## InGa2As2Sb (Cm)
DFT (r2SCAN) results
volume per atom: 26.8 Å³ per atom

## LiNaSc2Te4 (I-4, no. 82)
TASK results
theoretical band gap: 2.79 eV

## Ag2BGaS2Se2 (C2, no. 5)
DFT (PBEsol) results
formation energy from the elements: -0.32 eV/atom

## LaZnSi (P-6m2), +1% biaxial strain in the (0001) plane
hybrid DFT (HSE06) results
minimum optical phonon frequency ω_min at the Γ point (imaginary modes negative): 115.2 cm^-1

## ClCoF (P21/m, no. 11)
DFT (r2SCAN) results
remark: doubtful: it includes the strain energy of another functional's geometry
formation energy from the elements: -1.59 eV/atom

## Cr3Si-type Nb3Rh, (001)-plane biaxial strain: +1.5%
AM05 results
theoretical band gap: 0.00 eV
measured: unstrained Nb3Rh (A15, Pm-3n): band gap = 0 eV (a metal, no gap)

## MoNb4Ta2W5 (I4/mmm, no. 139)
PET-OMAD-S (machine-learned potential) results
formation energy from the elements: -0.05 eV/atom

## AlInSb2 (P3m1, no. 156), (0001)-plane biaxial strain: -1.5%
r2SCAN+rVV10 results
volume per atom: 31.2 Å³ per atom

## HfS5SeTi2 (P3m1, no. 156)
HSE06+D3(BJ) results
remark: doubtful
theoretical band gap: 0.20 eV

## Sc3CuAl3Ge2 (P-62m)
PET-OMAD-S (machine-learned potential) results
formation energy from the elements: -0.69 eV/atom

## Mg3SeTe3Zn (Pm, no. 6)
DFT (r2SCAN) results
remark: without LO-TO splitting
maximum zone-center phonon frequency (no LO-TO splitting): 298 cm^-1

## LaHfAu2Ga2 (P-6m2)
DFT (r2SCAN) results
300 K lattice-scattering resistivity in the basal plane: 50.92 μΩ·cm
phonon-limited resistivity along the c axis at room temperature: 74.40 μΩ·cm
electron-phonon coupling parameter: 0.634
mean free path of electrons at room temperature: 4.085 nm

## GdO2Sc (R-3m, no. 166), pressurized to 12 GPa
HISS results
remark: without LO-TO splitting
maximum zone-center phonon frequency (no LO-TO splitting): 717 cm^-1

## Cd3O4Zn (P-43m, no. 215), (110)-plane biaxial strain: +1%
hybrid DFT (HSE06) results
volume per atom: 15.2 Å³ per atom

## In2Ga2As3Sb (P3m1), +0.5% biaxial strain in the (0001) plane
rev-vdW-DF2 results
E_strained − E_unstrained: 0.434 meV per atom
mean in-plane stress (negative in compression): 0.532 GPa

## Ga4InSb5 (I-4m2, no. 119)
DFT (r2SCAN) results
theoretical band gap: 0.22 eV